compound; space group; method; result
Gd₅AgS₈; I4̄; r2SCAN; "average Bader volume per Ag atom 18.6 Å³; average Bader volume per Gd atom 16.2 Å³; average Bader volume per S atom 24.7 Å³"
Hf₂Rh₅Pt; Pbam; r2SCAN; "average Bader volume per Hf atom 11.6 Å³; average Bader volume per Rh atom 16.0 Å³; average Bader volume per Pt atom 18.2 Å³"